Calculated properties

1. Bi3Ni [#62]: revTPSS net moment 0.00 μB per atom